Simulation summary

When B on Si's site next to a vacancy of O in alpha-quartz SiO2 (space group P3221) (in its lowest form at each charge) is calculated with HSE06 (remark: the supercell may bias an open shell's anisotropy; its two charges lie on unlike sites or axes; not checked against measurements), the thermodynamic transition level ε(+1/0) relative to the valence band maximum at a hydrostatic volumetric strain of -1.5% is 4.703 eV, the thermodynamic transition level ε(+1/0) relative to the valence band maximum at a hydrostatic volumetric strain of +1.5% is 4.681 eV, the Fermi level above EV at which the stable charge state changes between +1 and 0, with -2% biaxial strain in the (001) plane is 4.679 eV, the Fermi level above EV at which the stable charge state changes between +1 and 0, with +2% biaxial strain in the (001) plane is 4.662 eV, the defect level E(+1/0) − Ev in the most stable orientation, uniaxially stressed along [100] to -1% strain is 4.727 eV and the defect level E(+1/0) − Ev in the most stable orientation, uniaxially stressed along [100] to +1% strain is 4.693 eV.

We ran HISS on W on Ga's site with added H near the interface of amorphous HfO2 on amorphous InGa3Zn2O8 (5.8 Å into the amorphous InGa3Zn2O8 from interface 1) (remark: one site in one model; shallow levels aren't counted; includes a wider rearrangement of the stack) and found that its q(EF = E_VBM), a-InGa3Zn2O8 is 4 e and its most stable charge state when EF lies at the CBM of a-InGa3Zn2O8 is 3 e.